Simulation summary

1. KAuSe in Cmcm, orthorhombic, mercury dopant on a gold site (Hg_Au), sublattice concentration 1/8: HSE06 calculated gap between filled and empty levels 0.771 eV, net spin moment of the cell 1 μB, largest spin moment on one atom 0.204 μB
2. FeTeSe in P2/m, neutral Se vacancy, 24-atom cell: r2SCAN+rVV10 (remark: doubtful: the moment doesn't fit the electron count, so bands are partly filled on this k-mesh) calculated gap between filled and empty levels 0.000 eV
3. In5Al3Sb8 in Pm, monoclinic, neutral vacant antimony site (Va_Sb) (site 8 of 8), 32-atom supercell: r2SCAN+SOC calculated gap between filled and empty levels 0.000 eV
4. In4As3Sb in I-42m, neutral As vacancy (site 1 of 2), 32-atom cell: PBEsol calculated gap between filled and empty levels 0.000 eV
5. CaCuAs in P31m, trigonal, nickel dopant on a copper site (Ni_Cu), sublattice concentration 1/9: r²SCAN calculated gap between filled and empty levels 0.000 eV
6. InGa2Al4N7 in R3m, rhombohedral, neutral vacant aluminum site (Va_Al) (site 4 of 4), 42-atom supercell: DSH calculated gap between filled and empty levels 0.898 eV, net spin moment of the cell 3 μB, largest spin moment on one atom 0.708 μB
7. CuSiO3 in Pmma, P substituting for O (2-fold site), 1 in 18: DD-RSH-CAM (remark: not the ground state) calculated gap between filled and empty levels 2.866 eV, net spin moment of the cell 7 μB, largest spin moment on one atom 0.929 μB
8. 2H-CrS2, aluminum dopant on a chromium site (Al_Cr), sublattice concentration 1/8: HSE12s (remark: doubtful) calculated gap between filled and empty levels 0.000 eV, net spin moment of the cell 3 μB, largest spin moment on one atom 2.848 μB